DFT results

PdSe2 (Pa-3), (001) surface, 12.2 Å film / RPBE (remark: doubtful: it includes the strain energy of another functional's geometry) / surface energy -0.21 J/m²